Q: What does r²SCAN on HSE06 geometries give for C on O's site next to Zr on Hf's site in monoclinic HfO2 (space group P21/c) (charge +3, spin 1/2, on the O site with 3 Hf at a mean 2.08 Å, about C1 symmetry, nucleus: Hf with 6 O at 2.03 to 2.28 Å and 1 C at 2.45 Å, 2.45 Å from the atom with the most spin)?
A: The net spin within the atom's Voronoi cell is 0.049 electrons.

Task: estimate the r²SCAN on HSE06 geometries result for vanadium (V, which isn't a vacancy) on Si's site next to interstitial F in 4H-SiC (space group P63mc) (4H polytype, charge -1, spin 1/2, on the hexagonal site of Si, about Cs symmetry, nucleus: Si with 4 C at 1.89 to 1.91 Å, 3.11 Å from the atom with the most spin, mean of 2 alike).
Answer: net spin within the atom's Voronoi cell 0.005 electrons

Task: estimate the PBEsol on HSE06 geometries result for the Au–Mn complex (Au_Si–Mnᵢ) in Si (charge 0, spin 2, about Cs symmetry, nucleus: Si with 3 Si at 2.33 to 2.38 Å, 1 Au at 2.44 Å and 1 Mn at 2.77 Å, 2.77 Å from the atom with the most spin) (remark: sensitive to the k-mesh).
Answer: net spin within the atom's Voronoi cell 0.080 electrons